Computed values

- Zn₂GeTe₄ (I-4): HSEsol theoretical lowest direct bandgap 1.188 eV, harmonic average of the effective mass of holes over crystal directions 0.219 m_e, Voigt–Reuss–Hill shear modulus 23.00 GPa, Hill-averaged Young's modulus 57.32 GPa, elastic constant C11 59.62 GPa, elastic constant C12 32.77 GPa
- SrCu2Sn (R-3m): N12 (remark: without LO-TO splitting) highest Γ-point phonon frequency 196 cm⁻¹
- CdO (F-43m): PBEsol isotropic average of the lattice thermal conductivity tensor at 300 K 15.67 W/m·K, isotropic average of the lattice thermal conductivity tensor at 300 K in the absence of isotopic disorder 16.28 W/m·K
- CuSnS3 (R-3): HSE06+D3(BJ) E_f -0.28 eV per atom